{"formula": "T-phase (P42/nmc) HfO2 (110) film with 6 layers of metal ions and vacuum on both sides", "case": "indexed on a 3.6 × 3.6 × 5.2 Å cell, with 2 × (O replaced by 2 F) on each face per 26 Å² cell", "xc": "r2SCAN on r2SCAN+rVV10 geometries", "remark": "not checked against measurements; it may have no barrier to the lower form; the bare film was held to its symmetry; only metastable", "energy change from the bare film (per O replaced by 2 F, taking up HF and giving off H2O, negative if favorable) [eV]": -2.901}